| Crystal | Space group | System | Method | Result |
|---|---|---|---|---|
| Be2Ge2As3P | C2 | C on P's site | r2SCAN with HSE06 band edges | transition level ε(0/-1) measured from the VBM 0.04 eV; transition level ε(0/-1) measured down from the CBM 1.29 eV |
| Ni0.7Mg0.3Au2F8 | P21/c | random alloy | r2SCAN+U | formation enthalpy -1.6 eV/atom |
| As₄Se₂S₃(11-1) surface | No. 15 | terminated by Se over As | r2SCAN+rVV10 | vacuum work function 5.4 eV |
| columbite-type zinc metavanadate(310) surface | - | terminated by 3 O over ZnV₂, from the bulk band edges | DFT-HSE06 | E_vac − E_VBM 9.3 eV |
| MgCdTe2 | P-4m2 | interstitial Te, in the growth that favours it most | r2SCAN+rVV10 with HSE06 band edges | formation energy for EF in the middle of the band gap 1.62 eV |
| CaAl0.4Ga3.6O7 | C2/c | random alloy | DFT-HSE06 | theoretical Eg 4.6 eV |
| NbBa₃P₃O(001) surface | No. 62 | terminated by Ba₃P over 2 P, from the bulk band edges | r2SCAN+rVV10 | electron affinity χ 2.0 eV |
| HgCuSeBr | No. 51 | Mg_Cu | DFT-HSE06 | transition level ε(+1/-1) measured from the VBM 1.64 eV; transition level ε(+1/-1) measured down from the CBM 0.18 eV |